First-principles data

bare Mo(110), C atom (bonded to H and 2 C) of intact adsorbed HfCp2Me2, coverage 0.89 per nm² by r2SCAN+rVV10 (remark: partly dissociated, with a bond stretched by over 18%; at best metastable, as a reacted form is lower) -> length of the C–H bond 1.08 angstrom, shortest C–C bond 1.39 angstrom, largest bonded C–C distance 1.42 angstrom, vertical distance above the highest heavy atom of the adsorbate-free surface 3.4 angstrom
NH2- and NH-covered beta-phase Si3N4(0001) (6.0 and 6.0 per nm², respectively), C atom (in C7H14HfN3; bonded to H, 2 C and Hf; one of 5 alike) of the adsorbed product of the step N-Hf(C5H5)(NMe2)2* + N2H4 → N-Hf(C5H5)(NMe2)(NHNH2)* + HNMe2 (earlier: HfCp(NMe2)3 binds at N-H and loses NMe2 as HNMe2), coverage 0.67 × 10¹⁴ cm⁻² by r2SCAN+rVV10 (remark: the product may have lower forms) -> length of the C–H bond 1.08 angstrom, interatomic distance between bonded C atoms 1.42 angstrom, length of the C–Hf bond 2.49 angstrom, vertical distance above the highest heavy atom of the adsorbate-free surface 4.0 angstrom
0.25 ML O(hcp)/Ru(0001)-(2×2), C atom (bonded to 3 H and Hf) of intact adsorbed HfCp2Me2, coverage 0.99 × 10¹⁴ cm⁻² by r2SCAN+rVV10 (remark: at best metastable, as a reacted form is lower) -> length of the C–H bond 1.10 angstrom, length of the C–Hf bond 2.24 angstrom, vertical distance above the highest heavy atom of the adsorbate-free surface 3.8 angstrom
α-cristobalite SiO2(101) with 4.9 single silanols per nm², C atom (in a molecule with no bond to the surface; bonded to H, C and N; one of 2 alike) of intact adsorbed imidazole, coverage 0.61 per nm² by r2SCAN+rVV10 -> length of the C–H bond 1.08 angstrom, interatomic distance between bonded C atoms 1.37 angstrom, length of the C–N bond 1.38 angstrom, vertical distance above the highest heavy atom of the adsorbate-free surface 1.7 angstrom
clean α-Al2O3(0001), C atom (bonded to H and 2 C, and to Al of the surface) of intact adsorbed thiophene, coverage 0.73 × 10¹⁴ cm⁻² by r2SCAN+rVV10 -> length of the C–H bond 1.09 angstrom, shortest C–C bond 1.39 angstrom, largest bonded C–C distance 1.43 angstrom, C–Al bond length to the surface 2.26 angstrom, vertical distance above the highest heavy atom of the adsorbate-free surface 2.5 angstrom
Ir(111), with a quarter layer of O in fcc hollows (2×2), C atom (in C9H15Pt; bonded to H, 2 C and Pt; one of 3 alike) of the adsorbed product of the step Pt(MeCp)Me3 → C9H15Pt* + H* (Pt(MeCp)Me3 dissociates at a C-H bond of the ring's methyl), coverage 0.98 per nm² by r2SCAN+rVV10 (remark: the product may have lower forms) -> length of the C–H bond 1.08 angstrom, shortest C–C bond 1.39 angstrom, largest bonded C–C distance 1.44 angstrom, length of the C–Pt bond 2.34 angstrom, vertical distance above the highest heavy atom of the adsorbate-free surface 2.4 angstrom
bare CoSi2(111) slab whose topmost trilayer is Si–Co–Si, C atom (bonded to 3 H and Si; one of 2 alike) of intact adsorbed SiMe2(NMe2)2, coverage 0.91 × 10¹⁴ cm⁻² by r2SCAN+rVV10 -> length of the C–H bond 1.09 angstrom, length of the C–Si bond 1.86 angstrom, vertical distance above the highest heavy atom of the adsorbate-free surface 3.0 angstrom
clean NiSi(010) surface (indexed in Pnma with b as the shortest axis), C atom (bonded to H and 2 C, and to Si of the surface) of intact adsorbed CoCp(CO)2, coverage 0.89 × 10¹⁴ cm⁻² by r2SCAN+rVV10 (remark: the thin slab distorts; the surface is metastable, as it has a lower form; partly dissociated, with a bond stretched by over 18%; a bond of the surface opens) -> length of the C–H bond 1.10 angstrom, shortest C–C bond 1.50 angstrom, largest bonded C–C distance 1.51 angstrom, C–Si bond length to the surface 1.99 angstrom, vertical distance above the highest heavy atom of the adsorbate-free surface 1.9 angstrom